Computed values

[r2SCAN] Au3CuGa4Sr2 (P-4m2): width of hyperbolic range = 0.00 eV, mean interband ε2 from 800 to 2500 nm = 36